Computed values

According to HSE06, calcium incorporated on the lanthanum sublattice next to nitrogen incorporated on the oxygen sublattice in rhombohedral perovskite lanthanum aluminate (energetically preferred configuration in each charge state) (remark: rough, as the host's stress is far from linear; it may have changed its form; not checked against measurements) has a strain-induced shift in formation energy for the lowest-energy defect orientation, uniaxial stress along [100], +1% strain, q = +2, EF = E_VBM of -41 meV.